the gas-phase reaction SiHMe3 + HF → SiMe3F + H2 / CCSD(T)//PBE0-D3(BJ) / reaction enthalpy change, ΔH_rxn (298 K): -140.9 kJ/mol